Simulation summary

Within LDA, villiaumite (FNa) is found to have a heat of formation of -2.89 eV/atom. In experiments on FNa (Fm-3m), the formation enthalpy is -576.5 kJ/mol (rocksalt, 298 K).

Ca5Se4I2 [R3m] was studied in HSE06, where its calculated energy band gap equals 3.16 eV.

AlBMg3N4 [P2/m] was studied in HSE06, where its calculated direct band gap equals 3.70 eV.

Within PBE, Au3Cr [Pm-3m] is found to have a heat of formation of 0.06 eV/atom.

CrPt2AuZn2 [P4mm] was studied in PBE, where its ρ equals 14.11 g/cm3, its cohesion energy equals 3.76 eV/atom and its total density of states (TDOS) at E_F equals 0.30 per eV per atom.

Within r2SCAN+rVV10, Ba3Na4S5 [R-3m] is found to have a net spin moment of 0.00 μB per atom.

spinel Co2GeO4 was studied in HSE06, where its atomic volume equals 10.3 Å³ per atom.

Within r²SCAN, Re2CoNiSi2 [Cmcm] is found to have a net spin moment of 0.00 μB per atom.

CuF7V [Imma] was studied in r2SCAN+U, where its net spin moment equals 0.00 μB per atom.

BaAg2(CN)4 [I4/mmm] (compare: mixture) was studied in PBE, where its volume per atom (PBE) equals 21.23 Å³ per atom and its ΔE_f (PBE) equals 0.020 eV/atom.

Within r2SCAN+rVV10, AuRb3Te [Cmcm] is found to have a net spin moment of 0.00 μB per atom.

Ac2NiO6Tc [P4/mbm] was studied in r2SCAN+U, where its calculated energy band gap equals 1.41 eV.